Calculated properties

ZnCo₄Fe₂Si (space group No. 129), 2:2 superlattice / PBEsol / volumetric mass density 8.436 g/cm3 / mean nearest-neighbour (NN) spacing 2.388 angstrom / lattice constant a 3.930 angstrom / cell parameter along the c axis 11.24 angstrom / mean Zn–neighbor distance (8 nearest neighbors) 2.444 angstrom / mean Si–neighbor distance (8 nearest neighbors) 2.388 angstrom
TaSi (space group No. 62) / r2SCAN / volumetric mass density 11.43 g/cm3 / mean nearest-neighbour (NN) spacing 2.495 angstrom / lattice constant a 6.408 angstrom / unit cell dimension b 3.826 angstrom / cell parameter along the c axis 4.953 angstrom / mean Ta–neighbor distance (7 nearest neighbors) 2.638 angstrom
Al₂NiCoTi (space group No. 6), 1:1 superlattice / PBEsol / volumetric mass density 5.564 g/cm3 / mean nearest-neighbour (NN) spacing 2.466 angstrom / lattice constant a 4.740 angstrom / unit cell dimension b 2.755 angstrom / cell parameter along the c axis 10.14 angstrom / conventional unit-cell parameter β 98.69 degrees
Ir₃Hf₂ (space group No. 139) / r2SCAN / volumetric mass density 18.35 g/cm3 / mean nearest-neighbour (NN) spacing 2.714 angstrom / lattice constant a 3.319 angstrom / mean Ir–neighbor distance (14 nearest neighbors) 2.995 angstrom
dialuminum triselenide (Al₂Se₃) (space group No. 44) / HSE06 / volumetric mass density 3.789 g/cm3 / mean nearest-neighbour (NN) spacing 2.363 angstrom / lattice constant a 3.850 angstrom / unit cell dimension b 11.67 angstrom / cell parameter along the c axis 5.672 angstrom / mean Al–neighbor distance (4 nearest neighbors) 2.406 angstrom; vs experimental value: Al2Se3 (defect wurtzite, P63mc): density 3.91 g/cm³
SnCu₄GeS₆ (space group No. 1), 1:1 superlattice / PBEsol / volumetric mass density 4.708 g/cm3 / mean nearest-neighbour (NN) spacing 2.268 angstrom / lattice constant a 6.493 angstrom / unit cell dimension b 6.500 angstrom / cell parameter along the c axis 6.528 angstrom / mean Sn–neighbor distance (4 nearest neighbors) 2.452 angstrom
Ag₂CsIBrCl (space group No. 59), 2:2 superlattice / r2SCAN / volumetric mass density 4.554 g/cm3 / mean nearest-neighbour (NN) spacing 2.833 angstrom / lattice constant a 5.804 angstrom / unit cell dimension b 10.95 angstrom / cell parameter along the c axis 13.56 angstrom / mean Cl–neighbor distance (2 nearest neighbors) 2.542 angstrom
LuScSe4 (space group P4/nmm), 4 + 4 superlattice / r2SCAN / volumetric mass density 6.994 g/cm3 / mean nearest-neighbour (NN) spacing 2.836 angstrom / lattice constant a 3.982 angstrom / cell parameter along the c axis 32.09 angstrom / mean Lu–neighbor distance (9 nearest neighbors) 2.957 angstrom / mean Sc–neighbor distance (9 nearest neighbors) 2.908 angstrom
NiMnPdCo (space group No. 166), 2:2 superlattice / PBEsol / volumetric mass density 9.971 g/cm3 / mean nearest-neighbour (NN) spacing 2.461 angstrom / lattice constant a 2.553 angstrom / cell parameter along the c axis 49.37 angstrom / mean Ni–neighbor distance (12 nearest neighbors) 2.545 angstrom / mean Mn–neighbor distance (12 nearest neighbors) 2.541 angstrom
GaCo₂Nb₂ (space group No. 127) / r2SCAN / volumetric mass density 8.756 g/cm3 / mean nearest-neighbour (NN) spacing 2.484 angstrom / lattice constant a 6.777 angstrom / cell parameter along the c axis 3.083 angstrom / mean Ga–neighbor distance (14 nearest neighbors) 2.882 angstrom
RuVTa₂ (space group No. 123) / PBEsol / volumetric mass density 13.94 g/cm3 / mean nearest-neighbour (NN) spacing 2.702 angstrom / lattice constant a 3.115 angstrom / cell parameter along the c axis 6.309 angstrom / mean Ru–neighbor distance (8 nearest neighbors) 2.725 angstrom
Hf2Ti2PdCu (space group Cmm2), 2 + 2 superlattice / r2SCAN / volumetric mass density 9.940 g/cm3 / mean nearest-neighbour (NN) spacing 2.730 angstrom / lattice constant a 4.341 angstrom / unit cell dimension b 11.10 angstrom / cell parameter along the c axis 8.637 angstrom / mean Hf–neighbor distance (12 nearest neighbors) 2.983 angstrom
Ag₂TiHf (space group No. 11), 4:4 superlattice / r2SCAN / volumetric mass density 10.16 g/cm3 / mean nearest-neighbour (NN) spacing 2.824 angstrom / lattice constant a 6.506 angstrom / unit cell dimension b 3.332 angstrom / cell parameter along the c axis 13.33 angstrom / conventional unit-cell parameter β 90.04 degrees
Au3GaTe2Se2 (space group Cm), 2 + 2 superlattice / r2SCAN / volumetric mass density 8.153 g/cm3 / mean nearest-neighbour (NN) spacing 2.538 angstrom / lattice constant a 12.14 angstrom / unit cell dimension b 8.481 angstrom / cell parameter along the c axis 8.494 angstrom / conventional unit-cell parameter β 90.10 degrees
AuZnNi₈Sc₂ (space group No. 115), 1:1 superlattice / r2SCAN / volumetric mass density 8.972 g/cm3 / mean nearest-neighbour (NN) spacing 2.492 angstrom / lattice constant a 4.754 angstrom / cell parameter along the c axis 6.729 angstrom / mean Zn–neighbor distance (16 nearest neighbors) 2.807 angstrom / mean Au–neighbor distance (16 nearest neighbors) 2.830 angstrom
RuPS (space group No. 14) / HSE06 / volumetric mass density 6.196 g/cm3 / mean nearest-neighbour (NN) spacing 2.229 angstrom / lattice constant a 5.688 angstrom / unit cell dimension b 5.738 angstrom / cell parameter along the c axis 5.760 angstrom / conventional unit-cell parameter β 110.6 degrees; vs experimental value: density 6.04 g/cm³ (arsenopyrite type, 298 K, X-ray density)
HfTiW4N2 (space group P21/m), 2 + 2 superlattice / r2SCAN / volumetric mass density 15.33 g/cm3 / mean nearest-neighbour (NN) spacing 2.282 angstrom / lattice constant a 6.274 angstrom / unit cell dimension b 3.140 angstrom / cell parameter along the c axis 10.88 angstrom / conventional unit-cell parameter β 90.09 degrees
Ga₂Al₂Co₃Mn (space group No. 99), 2:2 superlattice / PBEsol / volumetric mass density 7.557 g/cm3 / mean nearest-neighbour (NN) spacing 2.461 angstrom / lattice constant a 2.805 angstrom / cell parameter along the c axis 11.88 angstrom / mean Ga–neighbor distance (8 nearest neighbors) 2.479 angstrom / mean Al–neighbor distance (8 nearest neighbors) 2.477 angstrom
PdNb (space group No. 129) / r2SCAN / volumetric mass density 10.00 g/cm3 / mean nearest-neighbour (NN) spacing 2.704 angstrom / lattice constant a 3.311 angstrom / cell parameter along the c axis 6.038 angstrom / mean Nb–neighbor distance (14 nearest neighbors) 2.985 angstrom
zirconium digermanide (ZrGe₂) (space group No. 70) / r2SCAN / volumetric mass density 7.242 g/cm3 / mean nearest-neighbour (NN) spacing 2.731 angstrom / lattice constant a 5.276 angstrom / unit cell dimension b 8.991 angstrom / cell parameter along the c axis 9.144 angstrom / mean Zr–neighbor distance (10 nearest neighbors) 2.916 angstrom
InTlNb₆ (space group No. 115), 2:2 superlattice / r2SCAN / volumetric mass density 9.702 g/cm3 / mean nearest-neighbour (NN) spacing 2.726 angstrom / lattice constant a 5.316 angstrom / cell parameter along the c axis 10.62 angstrom / mean In–neighbor distance (12 nearest neighbors) 2.965 angstrom / mean Tl–neighbor distance (12 nearest neighbors) 2.976 angstrom
NbMoB4 (space group P6/mmm), 2 + 2 superlattice / r2SCAN / volumetric mass density 7.150 g/cm3 / mean nearest-neighbour (NN) spacing 1.988 angstrom / lattice constant a 3.072 angstrom / cell parameter along the c axis 13.19 angstrom / mean Mo–neighbor distance (12 nearest neighbors) 2.411 angstrom / mean Nb–neighbor distance (12 nearest neighbors) 2.432 angstrom
CaBaO₄ (space group No. 65), 1:1 superlattice / HSE06 / volumetric mass density 4.570 g/cm3 / mean nearest-neighbour (NN) spacing 1.862 angstrom / lattice constant a 5.100 angstrom / unit cell dimension b 6.746 angstrom / cell parameter along the c axis 5.099 angstrom / mean Ba–neighbor distance (10 nearest neighbors) 2.651 angstrom
RuFeV₂ (space group No. 51), 2:2 superlattice / PBEsol / volumetric mass density 8.702 g/cm3 / mean nearest-neighbour (NN) spacing 2.449 angstrom / lattice constant a 4.135 angstrom / unit cell dimension b 2.928 angstrom / cell parameter along the c axis 8.158 angstrom / mean Ru–neighbor distance (8 nearest neighbors) 2.567 angstrom
CrMn (space group No. 129), 4:4 superlattice / r2SCAN / volumetric mass density 8.140 g/cm3 / mean nearest-neighbour (NN) spacing 2.348 angstrom / lattice constant a 2.802 angstrom / cell parameter along the c axis 11.11 angstrom / mean Cr–neighbor distance (8 nearest neighbors) 2.426 angstrom / mean Mn–neighbor distance (8 nearest neighbors) 2.419 angstrom
Cd₂Pd₃Ni₃ (space group No. 164), 2:2 superlattice / r2SCAN / volumetric mass density 10.29 g/cm3 / mean nearest-neighbour (NN) spacing 2.590 angstrom / lattice constant a 5.557 angstrom / cell parameter along the c axis 8.694 angstrom / mean Pd–neighbor distance (12 nearest neighbors) 2.775 angstrom / mean Ni–neighbor distance (12 nearest neighbors) 2.692 angstrom
Ni₃Cu₃MoTa (space group No. 187), 1:1 superlattice / r2SCAN / volumetric mass density 10.80 g/cm3 / mean nearest-neighbour (NN) spacing 2.541 angstrom / lattice constant a 5.250 angstrom / cell parameter along the c axis 4.147 angstrom / mean Mo–neighbor distance (12 nearest neighbors) 2.610 angstrom / mean Ta–neighbor distance (12 nearest neighbors) 2.617 angstrom
Au₂NiRu (space group No. 99) / PBEsol / volumetric mass density 15.91 g/cm3 / mean nearest-neighbour (NN) spacing 2.598 angstrom / lattice constant a 2.728 angstrom / cell parameter along the c axis 7.763 angstrom / mean Ru–neighbor distance (12 nearest neighbors) 2.682 angstrom
CoFeZr₄ (space group No. 97) / r2SCAN / volumetric mass density 7.175 g/cm3 / mean nearest-neighbour (NN) spacing 2.702 angstrom / lattice constant a 6.257 angstrom / cell parameter along the c axis 5.671 angstrom / mean Zr–neighbor distance (15 nearest neighbors) 3.176 angstrom
W2IrRh (space group Pmma), 1 + 1 superlattice / r2SCAN / volumetric mass density 18.56 g/cm3 / mean nearest-neighbour (NN) spacing 2.715 angstrom / lattice constant a 4.450 angstrom / unit cell dimension b 5.523 angstrom / cell parameter along the c axis 4.827 angstrom / mean Ir–neighbor distance (12 nearest neighbors) 2.759 angstrom
Co₂RhIrMo₄ (space group No. 123), 1:1 superlattice / r2SCAN / volumetric mass density 12.07 g/cm3 / mean nearest-neighbour (NN) spacing 2.674 angstrom / lattice constant a 3.782 angstrom / cell parameter along the c axis 7.662 angstrom / mean Rh–neighbor distance (12 nearest neighbors) 2.684 angstrom / mean Ir–neighbor distance (12 nearest neighbors) 2.688 angstrom
AlPd₂Ca (space group No. 59) / r2SCAN / volumetric mass density 5.777 g/cm3 / mean nearest-neighbour (NN) spacing 2.672 angstrom / lattice constant a 4.247 angstrom / unit cell dimension b 6.793 angstrom / cell parameter along the c axis 5.577 angstrom / mean Ca–neighbor distance (14 nearest neighbors) 3.298 angstrom